DFT results

a-In–Ga–Zn–O with cation ratio In:Ga:Zn = 2:3:1, O atom (bonded to 3 In and 1 Ga at 1.96 to 2.37 Å), quenched sample no. 3, free of defects / r2SCAN (remark: such values missed their lab check; a learned potential made the glass) / quadrupole coupling C_Q of ¹⁷O 2.53 MHz / field-gradient asymmetry η 0.59
a-In–Ga–Zn–O with cation ratio In:Ga:Zn = 2:1:3, O atom (bonded to 2 In and 1 Ga; 3.82 Å from the defect) at interstitial H (charge +1; as a hydroxyl; nearest metals Zn at 2.4 Å, In at 2.7 Å, In at 2.7 Å, Zn at 2.9 Å and Zn at 3.0 Å) / LAK on r²SCAN geometries (remark: such values missed their lab check; a learned potential made the glass) / quadrupole coupling C_Q of ¹⁷O 4.41 MHz
amorphous Ga-Zn oxide (Ga:Zn = 1:1), O atom (bonded to 2 Ga and 1 Zn; 3.76 Å from the defect) at interstitial H (charge +1; as a hydroxyl; nearest metals Ga at 2.4 Å, Zn at 2.4 Å, Ga at 3.0 Å, Zn at 3.1 Å and Zn at 3.5 Å) / r2SCAN (remark: such values missed their lab check; a learned potential made the glass) / quadrupole coupling C_Q of ¹⁷O 3.88 MHz / field-gradient asymmetry η 0.71
In₂O₃ with an amorphous structure, O atom (neighbours In at 2.13 Å (which has 5 O), In at 2.16 Å (5 O), In at 2.18 Å (6 O), In at 2.28 Å (5 O); 2.53 Å from the defect) at an O vacancy holding one H (charge +1; as H on metal; the missing O was bonded to 4 In; nearest metals In at 2.0 Å, In at 2.1 Å, In at 2.2 Å, In at 2.9 Å and In at 3.5 Å) / r2SCAN (remark: such values missed their lab check; a learned potential made the glass; the sign means little, as η is near 1) / quadrupole coupling C_Q of ¹⁷O -2.17 MHz / field-gradient asymmetry η 0.91
amorphous indium-zinc oxide (1:5 In:Zn), O atom (bonded to 1 In and 3 Zn; 3.83 Å from the defect) at an O vacancy (charge 0; the missing O was bonded to 2 In and 2 Zn; nearest metals In at 1.5 Å, Zn at 2.0 Å, In at 2.5 Å, Zn at 2.5 Å and Zn at 3.3 Å) / LAK on r²SCAN geometries (remark: such values missed their lab check; a learned potential made the glass; includes a lasting rearrangement of the glass) / quadrupole coupling C_Q of ¹⁷O -1.24 MHz
amorphous In-Ga oxide (In:Ga = 1:2), O atom (bonded to 1 In and 2 Ga at 1.86 to 2.08 Å), defect-free, quenched sample 5 / HSE06 on r²SCAN geometries (remark: such values missed their lab check; a learned potential made the glass) / quadrupole coupling C_Q of ¹⁷O 3.81 MHz
amorphous In-Zn oxide (In:Zn = 5:1), O atom (bonded to 4 In and 1 Zn; 3.47 Å from the defect) at an O vacancy with one H 3.7 Å away (charge -1; as H on metal; the missing O was bonded to 3 In; the metals nearest to the vacant site are In at 1.9 Å, In at 2.0 Å, In at 2.4 Å, In at 2.7 Å and Zn at 4.0 Å) / r2SCAN (remark: such values missed their lab check; a learned potential made the glass; the structure isn't a minimum in HSE06; it may ionize in a larger cell; metals trap two of the electrons, and in HSE06 such forms are almost never as stable as charge +1; the sign means little, as η is near 1) / quadrupole coupling C_Q of ¹⁷O 1.42 MHz / field-gradient asymmetry η 0.92
amorphous Ga-Zn oxide (Ga:Zn = 1:2), O atom (bonded to 1 Ga and 3 Zn at 1.87 to 2.08 Å), defect-free, quenched sample 5 / r2SCAN (remark: such values missed their lab check; a learned potential made the glass) / quadrupole coupling C_Q of ¹⁷O -3.63 MHz / field-gradient asymmetry η 0.41
a-In–Ga–Zn–O with cation ratio In:Ga:Zn = 1:3:6, O atom (bonded to 1 Ga and 2 Zn; to 1 Ga and 3 Zn without the defect; 3.13 Å from the defect) at interstitial H (charge +1; as a hydroxyl; nearest metals Zn at 2.3 Å, Zn at 2.4 Å, Zn at 2.5 Å, Zn at 2.6 Å and In at 2.8 Å) / LAK on r²SCAN geometries (remark: such values missed their lab check; a learned potential made the glass; includes a lasting rearrangement of the glass; the sign means little, as η is near 1) / quadrupole coupling C_Q of ¹⁷O -4.14 MHz
amorphous gallium-zinc oxide (1:5 Ga:Zn), O atom (bonded to 4 Zn; 3.16 Å from the defect) at an O vacancy holding one H (charge +1; as H on metal; the missing O was bonded to 5 Zn; nearest metals Zn at 2.1 Å, Zn at 2.1 Å, Zn at 2.4 Å, Zn at 2.4 Å and Zn at 2.8 Å) / LAK on r²SCAN geometries (remark: such values missed their lab check; a learned potential made the glass) / quadrupole coupling C_Q of ¹⁷O -1.45 MHz
a-In–Ga–Zn–O with cation ratio In:Ga:Zn = 1:2:1, O atom (bonded to 3 In; 3.09 Å from the defect) at interstitial H (charge -1; as a hydroxyl; nearest metals Zn at 2.3 Å, Ga at 2.6 Å, In at 2.7 Å, In at 2.7 Å and In at 2.8 Å) / HSE06 on r²SCAN geometries (remark: such values missed their lab check; a learned potential made the glass; metals trap two of the electrons, and in HSE06 such forms are almost never as stable as charge +1; includes a lasting rearrangement of the glass) / quadrupole coupling C_Q of ¹⁷O 4.88 MHz
a-In–Ga–Zn–O with cation ratio In:Ga:Zn = 2:1:2, O atom (bonded to 2 In and 1 Ga; 2.15 Å from the defect) at interstitial H (charge +1; as a hydroxyl; nearest metals Ga at 2.4 Å, Zn at 2.4 Å, Ga at 2.9 Å, Zn at 3.0 Å and In at 3.3 Å) / HSE06 on r²SCAN geometries (remark: such values missed their lab check; a learned potential made the glass) / quadrupole coupling C_Q of ¹⁷O 5.02 MHz
a-In–Ga–Zn–O with cation ratio In:Ga:Zn = 1:4:1, O atom (bonded to 2 Ga and 1 Zn; 3.58 Å from the defect) at an O vacancy holding two H (charge 0; as two H on metals; the missing O was bonded to 3 Ga and 1 Zn; nearest metals Ga at 1.7 Å, Ga at 2.0 Å, Ga at 2.4 Å, Zn at 2.7 Å and Ga at 3.5 Å) / LAK on r²SCAN geometries (remark: such values missed their lab check; a learned potential made the glass) / quadrupole coupling C_Q of ¹⁷O -4.20 MHz
amorphous Ga-Zn oxide (Ga:Zn = 2:1), O atom (bonded to 2 Ga and 1 Zn; 3.95 Å from the defect) at interstitial H (charge -1; as H on metal; nearest metals Ga at 1.5 Å, Zn at 2.2 Å, Ga at 2.7 Å, Ga at 3.2 Å and Zn at 3.7 Å) / HSE06 on r²SCAN geometries (remark: such values missed their lab check; a learned potential made the glass; usually not the lowest form at this charge) / quadrupole coupling C_Q of ¹⁷O -5.23 MHz
amorphous In-Zn oxide (In:Zn = 1:2), O atom (bonded to 1 In and 3 Zn; 2.73 Å from the defect) at an O vacancy holding two H (charge +2; as one H on metal and a hydroxyl; the missing O was bonded to 1 In and 3 Zn; nearest metals Zn at 1.7 Å, In at 1.9 Å, Zn at 2.2 Å, Zn at 2.7 Å and In at 3.3 Å) / HSE06 on r²SCAN geometries (remark: such values missed their lab check; a learned potential made the glass) / quadrupole coupling C_Q of ¹⁷O -3.74 MHz
amorphous In-Ga oxide (In:Ga = 3:1), O atom (bonded to 4 In; to 3 In without the defect; 3.65 Å from the defect) at an O vacancy (charge +2; the missing O was bonded to 3 In and 1 Ga; nearest metals In at 2.0 Å, In at 2.0 Å, Ga at 2.2 Å, In at 2.6 Å and Ga at 3.7 Å) / HSE06 on r²SCAN geometries (remark: such values missed their lab check; a learned potential made the glass; the sign means little, as η is near 1) / quadrupole coupling C_Q of ¹⁷O -1.79 MHz
amorphous indium-zinc oxide (1:3 In:Zn), O atom (bonded to 4 Zn; 2.52 Å from the defect) at interstitial H (charge -1; as a hydroxyl; nearest metals Zn at 2.2 Å, Zn at 2.4 Å, Zn at 2.5 Å, Zn at 2.5 Å and Zn at 2.6 Å) / HSE06 on r²SCAN geometries (remark: such values missed their lab check; a learned potential made the glass; it may ionize in a larger cell; metals trap two of the electrons, and in HSE06 such forms are almost never as stable as charge +1) / quadrupole coupling C_Q of ¹⁷O 3.24 MHz
amorphous InGaZnO4 (cooled at 3 K/ps), O atom (bonded to 2 In and 2 Ga at 1.88 to 2.35 Å), defect-free, quenched sample 6 / HSE06 on r²SCAN geometries (remark: such values missed their lab check; a learned potential made the glass) / quadrupole coupling C_Q of ¹⁷O 2.67 MHz
amorphous indium-zinc oxide (2:1 In:Zn), O atom (bonded to 2 In and 2 Zn; 2.88 Å from the defect) at an O vacancy (charge 0; the missing O was bonded to 3 In; nearest metals In at 1.9 Å, In at 2.0 Å, In at 2.5 Å, Zn at 3.0 Å and Zn at 3.1 Å) / HSE06 on r²SCAN geometries (remark: such values missed their lab check; a learned potential made the glass) / quadrupole coupling C_Q of ¹⁷O 3.12 MHz
amorphous indium-gallium oxide (1:5 In:Ga), O atom (bonded to 2 In and 1 Ga; 3.51 Å from the defect) at interstitial H (charge -1; as a hydroxyl; nearest metals Ga at 2.3 Å, Ga at 2.8 Å, Ga at 2.8 Å, Ga at 2.8 Å and Ga at 3.2 Å) / LAK on r²SCAN geometries (remark: such values missed their lab check; a learned potential made the glass; the structure isn't a minimum in HSE06; metals trap two of the electrons, and in HSE06 such forms are almost never as stable as charge +1) / quadrupole coupling C_Q of ¹⁷O 5.17 MHz
Ga₂O₃ with an amorphous structure, O atom (bonded to 3 Ga at 1.81 to 2.21 Å), quenched sample no. 7, free of defects / HSE06 on r²SCAN geometries (remark: such values missed their lab check; a learned potential made the glass) / quadrupole coupling C_Q of ¹⁷O 4.31 MHz
amorphous indium-zinc oxide (1:1 In:Zn), O atom (bonded to 2 In and 1 Zn; 3.00 Å from the defect) at interstitial H (charge -1; as H on metal; nearest metals In at 1.8 Å, In at 2.7 Å, Zn at 2.9 Å, In at 2.9 Å and Zn at 3.5 Å) / r2SCAN (remark: such values missed their lab check; a learned potential made the glass; the structure isn't a minimum in HSE06; usually not the lowest form at this charge) / quadrupole coupling C_Q of ¹⁷O -5.11 MHz / field-gradient asymmetry η 0.63
a-In–Ga–Zn–O with cation ratio In:Ga:Zn = 1:1:4, O atom (bonded to 4 Zn; 3.73 Å from the defect) at an O vacancy (charge 0; the missing O was bonded to 1 Ga and 2 Zn; nearest metals Ga at 1.5 Å, Zn at 1.7 Å, Zn at 2.2 Å, Zn at 3.1 Å and Zn at 3.2 Å) / r2SCAN (remark: such values missed their lab check; a learned potential made the glass) / quadrupole coupling C_Q of ¹⁷O -2.31 MHz / field-gradient asymmetry η 0.53
a-In–Ga–Zn–O with cation ratio In:Ga:Zn = 4:1:1, O atom (bonded to 2 In and 1 Zn; 1.89 Å from the defect) at interstitial H (charge -1; as a hydroxyl; nearest metals In at 2.5 Å, In at 2.5 Å, Zn at 2.5 Å, In at 2.8 Å and In at 3.0 Å) / HSE06 on r²SCAN geometries (remark: such values missed their lab check; a learned potential made the glass; metals trap two of the electrons, and in HSE06 such forms are almost never as stable as charge +1; includes a lasting rearrangement of the glass) / quadrupole coupling C_Q of ¹⁷O 3.72 MHz
amorphous In-Ga-Zn oxide (In:Ga:Zn = 3:1:1), O atom (bonded to 1 In, 1 Ga and 1 Zn; 2.48 Å from the defect) at an O vacancy holding one H (charge +1; as H on metal; the missing O was bonded to 2 In and 2 Zn; nearest metals Zn at 1.5 Å, In at 2.2 Å, In at 2.3 Å, Zn at 2.3 Å and Zn at 3.4 Å) / LAK on r²SCAN geometries (remark: such values missed their lab check; a learned potential made the glass; the sign means little, as η is near 1) / quadrupole coupling C_Q of ¹⁷O -2.81 MHz
amorphous In-Ga-Zn oxide (In:Ga:Zn = 10:1:1), O atom (bonded to 3 In at 2.10 to 2.18 Å), defect-free, quenched sample 6 / r2SCAN (remark: such values missed their lab check; a learned potential made the glass) / quadrupole coupling C_Q of ¹⁷O 2.42 MHz / field-gradient asymmetry η 0.18
amorphous gallium-zinc oxide (5:1 Ga:Zn), O atom (bonded to 2 Ga and 1 Zn at 1.84 to 2.10 Å), quenched sample no. 7, free of defects / r2SCAN (remark: such values missed their lab check; a learned potential made the glass) / quadrupole coupling C_Q of ¹⁷O 4.95 MHz / field-gradient asymmetry η 0.42
amorphous indium-gallium oxide (1:1 In:Ga), O atom (bonded to 1 In and 2 Ga at 1.81 to 2.13 Å), quenched sample no. 8, free of defects / r2SCAN (remark: such values missed their lab check; a learned potential made the glass) / quadrupole coupling C_Q of ¹⁷O 5.95 MHz / field-gradient asymmetry η 0.19
amorphous indium-gallium oxide (2:1 In:Ga), O atom (bonded to 2 In and 2 Ga; 3.79 Å from the defect) at an O vacancy (charge +2; the missing O was bonded to 1 In and 2 Ga; nearest metals Ga at 2.1 Å, In at 2.2 Å, Ga at 2.6 Å, Ga at 2.8 Å and In at 3.6 Å) / LAK on r²SCAN geometries (remark: such values missed their lab check; a learned potential made the glass; includes a lasting rearrangement of the glass) / quadrupole coupling C_Q of ¹⁷O 1.69 MHz
a-In–Ga–Zn–O with cation ratio In:Ga:Zn = 3:2:1, O atom (bonded to 1 In, 2 Ga and 1 Zn; 3.03 Å from the defect) at interstitial H (charge -1; as a hydroxyl; nearest metals Ga at 2.4 Å, Ga at 2.5 Å, Zn at 2.5 Å, In at 2.7 Å and In at 2.7 Å) / r2SCAN (remark: such values missed their lab check; a learned potential made the glass; it may ionize in a larger cell; metals trap two of the electrons, and in HSE06 such forms are almost never as stable as charge +1) / quadrupole coupling C_Q of ¹⁷O -2.67 MHz / field-gradient asymmetry η 0.75